Within DFT (PBEsol), the band of the symmetric Si-Cl stretch of Cl bonded to Si (one mode per cell) at the reacting site before the step O-SiHCl2* + H2O → O-SiHCl(OH)* + HCl (earlier: SiHCl3 binds at O-H and loses Cl as HCl) on amorphous SiO2 with 4.1 OH per nm² (1.5 nm² cell) (remark: such values missed their lab check in r2SCAN+rVV10; one small patch, and a learned potential made the glass; less sure, as it couples to atoms that were held) is found to have a harmonic normal-mode frequency of 491 cm^-1.